Simulation summary

Crystal	System	Functional	Remark	Formation energy for a defect charge of +1 [eV]	Formation energy for a defect charge of 0 [eV]
O_i near Al₂O₃/As-terminated In₀.₅Ga₀.₅As(001)	0.2 Å into the In0.5Ga0.5As from interface 1, the upper As-terminated (001) face of In0.5Ga0.5As against Al2O3, bonded to 1 Al + 1 As at charge +2, bonded to 1 Al + 1 As at charge 0, Fermi level at the VBM of In0.5Ga0.5As, against O2 molecules	HSE	one site in one model; includes a wider rearrangement of the stack; not checked against measurements	-2.43	-2.64